DFT results

Calculations on Y6WO12 (R-3) (-3% biaxial strain in the (11-20) plane) with r²SCAN yield a total energy per atom referenced to zero strain of 21.11 meV atom⁻¹ and a mean in-plane normal stress in the tension-positive convention of -8.650 GPa.
With GGA-PBEsol, we obtain for Si2CSn (Fmm2) (-3% biaxial strain in the (010) plane) a total energy per atom referenced to zero strain of 22.82 meV atom⁻¹ and a mean in-plane normal stress in the tension-positive convention of -6.793 GPa.